Simulation summary

compound & symmetry & system & functional & remark & highest-frequency Γ mode without LO–TO splitting [cm^-1] \\
\hline
F5K2MoO & I4mm, no. 107 & - & r2SCAN meta-GGA & without LO-TO splitting & 964 \\
MgLaScIn & F-43m & - & SG4 & without LO-TO splitting & 215 \\
CTi3 & R-3c, no. 167 & - & DFT (PBEsol) & without LO-TO splitting & 632 \\
ordered Mg0.5Cd0.25Hg0.25S0.75Se0.25 & Pm, no. 6 & - & MACE-MPA-0 (machine-learned potential) & without LO-TO splitting & 310 \\
AlIn2LaO6 & R-3, no. 148 & - & SevenNet-0 (machine-learned potential) & without LO-TO splitting & 578 \\
vanadium aluminum carbide MAX phase & - & - & r2SCAN meta-GGA & without LO-TO splitting & 701 \\
HgSeTe2Zn2 & Imm2, no. 44 & uniaxially strained by +0.5% along [010] & Stillinger-Weber (force field) & without LO-TO splitting & 301 \\
SnHg2ZnTe4 & P-4m2 & - & DFT (PBEsol) & without LO-TO splitting & 171 \\
CoNiSi2Zr & I-4m2, no. 119 & uniaxially strained by -2% along [001] & DFT (PBEsol) & without LO-TO splitting & 517 \\
MnSn & P213, no. 198 & - & DFT (PBEsol) & without LO-TO splitting & 247 \\
Ba2MnO6Ti & Fm-3m, no. 225 & - & PET-OMat-S (machine-learned potential) & not the ground state; without LO-TO splitting & 633 \\
CsHS (cesium hydrosulfide) & P21/m, no. 11 & (010) biaxial strain, ε = -1% & r2SCAN meta-GGA & without LO-TO splitting & 2663 \\
In2Al2N3As & Pmm2 & on the lattice of Ga2Al2N3As & r2SCAN meta-GGA & without LO-TO splitting & 772 \\
H2SSr2 & P-3m1, no. 164 & - & DFT (PBEsol) & without LO-TO splitting & 869 \\
Ga2AlP2Sb & I-4m2 & - & PBEsol+D3(BJ) & without LO-TO splitting & 435 \\
O8Si3Ti & C2/m, no. 12 & - & DFT (PBEsol) & without LO-TO splitting & 883 \\